DFT results

ωB97X-D3(BJ) run on gaseous SnCl3(NMe2), name: trichloro(dimethylamido)tin finished: largest Cl-Sn-N angle = 114 degrees